crystal & space group & theory & net magnetic moment [μB per atom] \\
\hline
monoclinic V$_{5}$C$_{2}$ & C2/c & DFT (r2SCAN) & 0.00 \\
monoclinic Fe$_{7}$Li$_{5}$O$_{12}$ & C2 & r2SCAN+U & 0.54 \\